With GGA-PBEsol, we obtain for the eta-Mn3N2(110) surface (I4/mmm, no. 139) (t_film = 5.9 Å) (remark: not the ground state) a vacuum work function of 4.00 eV.
With rev-vdW-DF2, we obtain for the SrPtSb(11-20) surface (P-6m2, no. 187) (t_film = 6.8 Å) a vacuum work function of 3.92 eV.
With HSE, we obtain for the NbCr(110) surface (Pm-3m, no. 221) (t_film = 10.8 Å) a vacuum work function of 4.62 eV.
With MS1, we obtain for the Ti(11-20) surface (R-3m, no. 166) (t_film = 7.2 Å) a vacuum work function of 3.26 eV. Experiment gives Ti (P63/mmc) a work function of 4.1 eV (approximate value, photoelectric threshold).
With GGA-PBEsol, we obtain for the (10-10) surface of Mg2Ni3As (P63/mmc) (12.9 Å film) a vacuum work function of 4.09 eV.
Calculations on the TiTa2Ru5Al2(110) surface (P4/mmm, no. 123) (t_film = 8.7 Å) with r²SCAN yield a vacuum work function of 4.70 eV.
With LDA, we obtain for the MoIr3Al2(101) surface (P4/mmm, no. 123) (t_film = 13.8 Å) a vacuum work function of 4.55 eV.
Calculations on the Co3Ag3Cu(11-20) surface (R3m, no. 160) (t_film = 6.7 Å) with r²SCAN yield a vacuum work function of 4.20 eV.
Calculations on the AlSnS2(100) surface (I4/mcm, no. 140) (t_film = 15.6 Å) with r2SCAN+SOC (remark: doubtful) yield a vacuum work function of 4.46 eV.
With r²SCAN, we obtain for the La3Ag2Zn(110) surface (P4/mmm, no. 123) (t_film = 10.6 Å) a vacuum work function of 2.87 eV.
Calculations on the V5Mo(100) surface (C2/m, no. 12) (t_film = 11.0 Å) with HISS yield a vacuum work function of 3.92 eV.
Calculations on the Au4Ag7Sb(110) surface (C2/m, no. 12) (t_film = 11.2 Å) with LDA yield a vacuum work function of 4.74 eV.
With GGA-PBEsol, we obtain for the Ag3Cu2(110) surface (P4mm, no. 99) (t_film = 4.0 Å) (remark: doubtful) a vacuum work function of 4.65 eV.
Calculations on a two-dimensional (2D) nanosheet of ordered PtSe1.5Te0.5 (P21/m, no. 11) (3 layers thick) with r2SCAN+D3(BJ) yield a vacuum work function of 4.98 eV.
With MS-B86bl, we obtain for the Nb4V2Mo3(0001) surface (P-3m1, no. 164) (t_film = 16.3 Å) a vacuum work function of 3.83 eV.
With optB88-vdW, we obtain for a film, in (0001) orientation, of Fe2Co3 (~8 Å slab cut parallel to the {111} planes of the cubic parent structure) a vacuum work function of 4.04 eV.
With HSE, we obtain for the (100) surface of Ag4Cu (Cmcm) (5.9 Å film) a vacuum work function of 4.13 eV.
Calculations on the PtNiCu3(010) surface (Imm2, no. 44) (t_film = 5.3 Å) with GGA-PBEsol yield a vacuum work function of 5.01 eV.
Calculations on a two-dimensional (2D) nanosheet of Ta2CSb2 (R-3m, no. 166) (3 layers thick) with optB88-vdW (remark: doubtful) yield a vacuum work function of 4.53 eV.
With GGA-PBEsol, we obtain for the (10-11) surface of MgCu6Zn6 (P6/mmm) (7.6 Å film) a vacuum work function of 4.48 eV.
With r²SCAN, we obtain for the Zr2CoGa3(10-10) surface (P63/mmc, no. 194) (t_film = 9.0 Å) a vacuum work function of 3.67 eV.
With LDA, we obtain for the TcP3(010) surface (Pnma, no. 62) (t_film = 4.6 Å) a vacuum work function of 4.33 eV.
With rVV10, we obtain for a two-dimensional (2D) nanosheet of AlB7N4P4 (Cm, no. 8) (1-layer) (remark: doubtful: the k-mesh, or the interpolation on it, may be too coarse) a vacuum work function of 5.25 eV.
Calculations on the ZrCoGe(100) surface (P4/nmm, no. 129) (t_film = 3.8 Å) with r²SCAN yield a vacuum work function of 4.20 eV.